Simulation summary

Na6H2ClF3 [Cm] was studied in DFT-r2SCAN, where its mixing energy relative to Na₃HF₂ and Na₃HCl₂ in the P3̄m1 structure equals 41.19 meV per atom.